Calculations on neutral Al<sub>i</sub> in Al1 N2 Sc1 in Pmc2<sub>1</sub>, #26 (32-atom cell) with r2SCAN (remark: doubtful: the moment doesn't fit the electron count, so bands are partly filled on this k-mesh) yield a net spin moment of the cell of 0.505 μB and a largest spin moment on one atom of 0.065 μB. Calculations on Fe1 Ga3 Mg2 in Cmcm, #63 with mTASK yield a net moment of 0.39 μB/atom. Calculations on the (100) surface of CsCuF3 in P4/mbm (12.9 Å film) with PBEsol yield a net moment of 0.04 μB/atom. With SevenNet-0 (machine-learned potential), we obtain for Ni1 Pd4 in I4/mmm, #139 an energy of formation of 0.01 eV/atom. Calculations on Ag1 Au2 Cd3 Y3 in P-62m, #189 with PBEsol yield an energy of formation of -0.62 eV/atom. Calculations on Se<sub>I</sub> in H4 I2 Mg1 O2 in C2/m, #12 (1 in 6) with r2SCAN yield a substitution energy of 2.08 eV. With PBEsol, we obtain for Ru2Ni6SiGe3 in Pm an energy of formation of -0.39 eV/atom. Calculations on HfWN in P3m1 with HSE06 yield a density of states within about 0.4 eV of the Fermi level of 0.292 states/eV per atom.